DFT results

TiO in Pm-3m by r2SCAN+U -> energy of formation -2.48 eV/atom; vs lab value: TiO (phase not stated): formation enthalpy -542.7 kJ/mol (298.15 K)
orthorhombic MnNi4Al in Cmcm by DFT (r2SCAN) -> density 7.75 g/cm³, energy above competing phases 25 meV/atom, cohesive energy 4.59 eV/atom, states at Fermi level 0.44 per eV per atom
tetragonal CeFe4Ni8 in I4/mmm by DFT (r2SCAN) -> largest atomic moment 2.98 μB, magnetisation 1.10 T, size of the spin polarisation at Fermi level 55 %
orthorhombic LiCuPaO4 in Imma by DFT (r2SCAN) -> calculated band gap 1.21 eV
rhombohedral Sc2Co3Ni in R-3m by DFT (r2SCAN) -> energy of formation -0.34 eV/atom
orthorhombic K2CoO3 in Cmcm by r2SCAN+U+rVV10 -> density 2.91 g/cm³, energy above competing phases 38 meV/atom
orthorhombic K2PdSe2 in Immm by DFT (r2SCAN) -> density 4.20 g/cm³, energy above competing phases -54 meV/atom, cohesive energy 3.23 eV/atom
monoclinic Ca4Gd3I17 in Cm by DFT (r2SCAN) -> energy of formation -1.69 eV/atom
monoclinic Cs2CuO3 in C2/m by DFT (r2SCAN) -> volume 23.9 Å³/atom
KLi2BaTe4 in I4mm by DFT (r2SCAN) -> volume 31.6 Å³/atom
orthorhombic RaAl2Te4 in Fddd by r2SCAN+rVV10 -> volume 36.9 Å³/atom
trigonal ThOsBr in P-3m1 by r2SCAN+rVV10 (remark: the magnetic order is undecided) -> net moment 0.06 μB/atom